Simulation summary

Pb₅Ge₃O₈ (#107); mBJ; hole effective mass (harmonic mean over directions): 1.974 mₑ; median of the energy distribution of optical transitions: 5.455 eV
C₂H₈BrN (#12); rVV10; hole effective mass (harmonic mean over directions): 1.985 mₑ
rocksalt aluminum nitride, -3% uniaxial deformation along [110]; DFT-r2SCAN; hole effective mass (harmonic mean over directions): 0.582 mₑ; E_strained − E_unstrained: 15.01 meV/atom; uniaxial stress (tension positive): -19.85 GPa
La₂Te₂S (#166), biaxial ε∥ = -1.5%, (0001) plane; TASK; hole effective mass (harmonic mean over directions): 0.730 mₑ
C₁₀H₂₂MgN₄O₁₆P₄ (#2), 8 GPa; rVV10; hole effective mass (harmonic mean over directions): 3.034 mₑ
Al5P3As2 (C2); DFT-PBEsol; hole effective mass (harmonic mean over directions): 0.303 mₑ
Zn₄CdS₂Te₃ (#8); DFT-PBEsol (remark: doubtful); hole effective mass (harmonic mean over directions): 0.206 mₑ
PtS (P42/mmc), -1.5% biaxial strain in the (001) plane; rSCAN; hole effective mass (harmonic mean over directions): 0.402 mₑ; E_strained − E_unstrained: 4.729 meV/atom; mean in-plane normal stress in the tension-positive convention: -2.629 GPa
Sn₂CaTe₃ (#164); DFT (LDA); hole effective mass (harmonic mean over directions): 0.101 mₑ
Cd₆S₂SeTe₃ (#8), biaxial ε∥ = -2%, (001) plane; AM05; hole effective mass (harmonic mean over directions): 0.159 mₑ; E_strained − E_unstrained: 4.245 meV/atom; mean in-plane normal stress in the tension-positive convention: -1.116 GPa
C₁₇H₁₅NO₄ (#1), biaxial ε∥ = +2%, (001) plane; r2SCAN+D3(BJ) (remark: doubtful); hole effective mass (harmonic mean over directions): 6.603 mₑ
Sr3SiH2 (Cmcm); DFT-PBEsol (remark: doubtful: the gap is so narrow that the bands may be inverted); hole effective mass (harmonic mean over directions): 0.330 mₑ